Simulation summary

C<sub>6</sub>H<sub>10</sub>Cl<sub>2</sub>Cu<sub>2</sub>N<sub>2</sub>O<sub>2</sub> [C2/c] by r²SCAN+rVV10 => density of states effective mass for electrons 5.5 m0, CB effective density of states at room temperature 3.3e+20 cm⁻³, splitting between the lowest and second-lowest conduction bands 0.00 eV, hole effective mass m<sub>h</sub>* 5.3 m0, valence band DOS mass 9.4 m0, effective DOS N<sub>v</sub> (T = 300 K) 7.3e+20 cm⁻³
KSn<sub>4</sub>(PO<sub>4</sub>)<sub>3</sub> [R3c] by DFT (r2SCAN) => density of states effective mass for electrons 3.2 m0, CB effective density of states at room temperature 1.4e+20 cm⁻³, splitting between the lowest and second-lowest conduction bands 0.00 eV, hole effective mass m<sub>h</sub>* 5.9 m0, valence band DOS mass 6.4 m0, effective DOS N<sub>v</sub> (T = 300 K) 4.1e+20 cm⁻³
Rb<sub>2</sub>CuGeCl<sub>5</sub> [Cmc2<sub>1</sub>] by r²SCAN+rVV10 => density of states effective mass for electrons 2.3 m0, CB effective density of states at room temperature 8.8e+19 cm⁻³, splitting between the lowest and second-lowest conduction bands 0.01 eV, hole effective mass m<sub>h</sub>* 2.7 m0, valence band DOS mass 7.3 m0, effective DOS N<sub>v</sub> (T = 300 K) 5e+20 cm⁻³
K2NaCo2F7 [C2] by r²SCAN+U => density of states effective mass for electrons 43 m0, CB effective density of states at room temperature 7e+21 cm⁻³, separation between the lowest conduction band and the next one of the same spin 0.00 eV, hole effective mass m<sub>h</sub>* 29 m0, valence band DOS mass 23 m0, effective DOS N<sub>v</sub> (T = 300 K) 2.7e+21 cm⁻³
Ca<sub>3</sub>HgBr<sub>8</sub> [R-3m] by r²SCAN+rVV10 => density of states effective mass for electrons 0.42 m0, CB effective density of states at room temperature 6.9e+18 cm⁻³, splitting between the lowest and second-lowest conduction bands 2.76 eV, hole effective mass m<sub>h</sub>* 2.0 m0, valence band DOS mass 7.0 m0, effective DOS N<sub>v</sub> (T = 300 K) 4.7e+20 cm⁻³
Au<sub>2</sub>Al<sub>2</sub>Se<sub>3</sub>S [C2] by DFT (r2SCAN) => density of states effective mass for electrons 0.55 m0, CB effective density of states at room temperature 1e+19 cm⁻³, splitting between the lowest and second-lowest conduction bands 0.10 eV, hole effective mass m<sub>h</sub>* 1.5 m0, valence band DOS mass 2.3 m0, effective DOS N<sub>v</sub> (T = 300 K) 8.6e+19 cm⁻³
C<sub>2</sub>H<sub>6</sub>Cl<sub>4</sub>STe [P2<sub>1</sub>/c] by r²SCAN+rVV10 => density of states effective mass for electrons 1.5 m0, CB effective density of states at room temperature 4.7e+19 cm⁻³, splitting between the lowest and second-lowest conduction bands 0.06 eV, hole effective mass m<sub>h</sub>* 5.7 m0, valence band DOS mass 7.0 m0, effective DOS N<sub>v</sub> (T = 300 K) 4.7e+20 cm⁻³
zinc titanium nitride [Pna2<sub>1</sub>] by DFT (r2SCAN) => density of states effective mass for electrons 1.7 m0, CB effective density of states at room temperature 5.4e+19 cm⁻³, splitting between the lowest and second-lowest conduction bands 0.17 eV, hole effective mass m<sub>h</sub>* 1.7 m0, valence band DOS mass 5.8 m0, effective DOS N<sub>v</sub> (T = 300 K) 3.5e+20 cm⁻³